{"formula": "Pt6Cu5In", "sg": "C2/m", "case": "slab: large", "xc": "RPBE", "difference in adsorption energy (O minus OOH) calculated with the RPBE functional [eV]": -2.76}